splitting of surface-bound SiOC(CH3)(CHC(CH3)(O)) into surface-bound acac and one Si adatom on the (10-11) face of Ru, acac: acetylacetonate | r2SCAN+rVV10//rev-vdW-DF2 (remark: the same calculation in rev-vdW-DF2 missed its lab check) | forward barrier Ea,fwd, referenced to the adsorbed reactant 1.06 eV
the reaction RhCl2* → RhCl* + Cl* on Rh(211) | rev-vdW-DF2 (remark: this method missed its lab check) | forward barrier Ea,fwd, referenced to the adsorbed reactant 0.14 eV